DFT results

Task: estimate the r2SCAN+SOC result for AlAu2Zn in Cm, no. 8.
Answer: DOS within ~0.2 eV of EF 0.215 states/eV per atom and ⟨vF⟩ 10.90 10⁵ m/s

Task: estimate the rMS-RPBEl result for Zn3Mg2S4Se in Imm2, no. 44.
Answer: CBM effective mass 0.21 m_e